Calculated properties

r2SCAN gives monoclinic Ge4InBi3Te10 (space group Pm) (remark: doubtful: the gap is so narrow that the bands may be inverted) an effective mass of electrons of 0.89 mₑ.
LDA predicts that orthorhombic LaTaO4 (space group Pmn21) has an effective mass of electrons of 0.75 mₑ.
PBEsol gives trigonal Y2CdSe4 (space group P3m1) (under an applied pressure of 0.5 GPa) an effective mass of electrons of 0.77 mₑ.
PBE gives Hf5SiN8 (space group F-43m) an effective mass of electrons of 1.17 mₑ.
GLLB-SC gives Li3Sb (space group Fm-3m) (+2.4% biaxial strain in the (111) plane, other dimensions held) an effective mass of electrons of 0.35 mₑ.
PBEsol predicts that trigonal YGaN2 (space group P3m1) has an effective mass of electrons of 0.14 mₑ.
LDA gives tetragonal ordered AlSb0.5As0.5 (space group P-4m2) an effective mass of electrons of 0.13 mₑ.
LDA predicts that SrPbHfTiO6 (space group Pmmm) (+1.5% biaxial strain in the (001) plane) has an effective mass of electrons of 0.67 mₑ.
PBEsol predicts that monoclinic SnGeSiN4 (space group Cm) (+1% (001) biaxial strain) has an effective mass of electrons of 0.24 mₑ.
LAK gives tetragonal Sc3Y2N5 (space group I4/mmm) an effective mass of electrons of 0.27 mₑ.
r2SCAN predicts that CsRbClI (space group P4mm) (-2.4% biaxial strain in the (001) plane) has an effective mass of electrons of 0.39 mₑ.
PBE predicts that trigonal Hf2GeO6 (space group P-3m1) has an effective mass of electrons of 0.74 mₑ.
PBE+D3(BJ) predicts that ilmenite-type CaSnO3 (under an applied pressure of 12 GPa) has an effective mass of electrons of 0.39 mₑ.
LDA gives 3R-WS2 (space group R3m) (+2% uniaxial strain along [0001], other dimensions held) an effective mass of electrons of 0.51 mₑ.
PBEsol predicts that tetragonal ordered Ba0.5Sr0.5TiO3 (space group P4mm) (biaxially strained by +3% in the (001) plane, cell otherwise fixed) has an effective mass of electrons of 0.62 mₑ.
GFN1-xTB (tight binding) predicts that rhombohedral HfSi4C5 (space group R3m) (remark: doubtful) has an effective mass of electrons of 7.39 mₑ.
PBEsol gives orthorhombic LaScS3 (space group Pnma) (-2.25% (010) biaxial strain) (remark: doubtful) an effective mass of electrons of 0.54 mₑ.
PBE+D3(BJ) gives monoclinic ZrPtS4 (space group P2/m) an effective mass of electrons of 0.45 mₑ.
PBEsol predicts that tetragonal NaBiZr2O6 (space group P4mm) has an effective mass of electrons of 0.91 mₑ.
rev-vdW-DF2 gives alpha-SnSe an effective mass of electrons of 0.15 mₑ.
PBEsol+D3(BJ) gives tetragonal HgZn2SeTe2 (space group I-4m2) an effective mass of electrons of 0.04 mₑ.
PBE gives SiO2 (space group I4/mmm) (+1% biaxial strain in the (001) plane) an effective mass of electrons of 0.58 mₑ. Experimentally, SiO2 (amorphous) has an electron mass of 0.5 m_e (film, tunnelling effective mass, thermally grown thin oxide, Fowler-Nordheim tunnelling).
GFN1-xTB (tight binding) predicts that w-BN (space group P63mc) (remark: doubtful) has an effective mass of electrons of 1.34 mₑ.
r2SCAN gives orthorhombic Ca2OF2 (space group Cmmm) (under an applied pressure of 3 GPa) an effective mass of electrons of 0.66 mₑ.
revPBE predicts that trigonal Sr3Hf2PbO9 (space group P-3m1) has an effective mass of electrons of 0.49 mₑ.
PBE predicts that Na2LiS3 (space group Amm2) (+2% biaxial strain in the (001) plane) has an effective mass of electrons of 0.37 mₑ.
WC gives rhombohedral ordered Cd0.4Zn0.6S (space group R3m) (-3% (11-20) biaxial strain) an effective mass of electrons of 0.16 mₑ.
r2SCAN+rVV10 predicts that MgGe2ZrO5 (space group P3m1) (-0.75% biaxial strain in the (0001) plane) has an effective mass of electrons of 0.67 mₑ.
GFN1-xTB (tight binding) predicts that monoclinic ordered Ge0.5Si2.5N4 (space group Pm) (uniaxial strain ε = +1% along [010]) has an effective mass of electrons of 0.88 mₑ.
PBEsol gives wurtzite GaN (+3% (0001) biaxial strain) an effective mass of electrons of 0.13 mₑ. In experiments on unstrained GaN (wurtzite, P63mc), the electron mass is 0.2 m_e (at band edge).
PBEsol gives trigonal LiSrLaHf3O9 (space group P3m1) an effective mass of electrons of 1.38 mₑ.
r2SCAN predicts that tetragonal SrZrO3 (space group P4mm) has an effective mass of electrons of 0.61 mₑ.